First-principles data

At the transition-state theory on r²SCAN+rVV10 level, (cyclopentadienyl)trimethoxohafnium adsorbed on a-Al$_{2}$O$_{3}$ with a surface OH coverage of 7.2 per nm² (supercell area of 1.11 nm²) (remark: not checked against measurements; one patch of a glass that a learned potential made; the slab has a lower form) shows an Arrhenius activation energy of molecular desorption at 250 °C of 1.91 eV, a log10 of the desorption prefactor of the molecularly adsorbed species in s⁻¹ at 250 °C of 22.8, a log10 of the first-order rate constant for molecular desorption in s⁻¹ at 150 °C of 0.0, a log10 of the first-order rate constant for molecular desorption in s⁻¹ at 250 °C of 4.4, a log10 of the first-order rate constant for molecular desorption in s⁻¹ at 350 °C of 7.3 and a log10 of the first-order rate constant for molecular desorption in s⁻¹ at 450 °C of 9.4.
According to transition-state theory on HSE06-D3(BJ)//r²SCAN+rVV10, butylamine adsorbed on a-SiO$_{2}$ with a surface OH coverage of 4.1 per nm² (supercell area of 1.45 nm²) (remark: not checked against measurements; one patch of a glass that a learned potential made; the slab has a lower form) has an Arrhenius activation energy of molecular desorption at 250 °C of 1.30 eV, a log10 of the first-order rate constant for molecular desorption in s⁻¹ at 150 °C of 2.9, a log10 of the first-order rate constant for molecular desorption in s⁻¹ at 250 °C of 5.8, a log10 of the first-order rate constant for molecular desorption in s⁻¹ at 350 °C of 7.8 and a log10 of the first-order rate constant for molecular desorption in s⁻¹ at 450 °C of 9.2.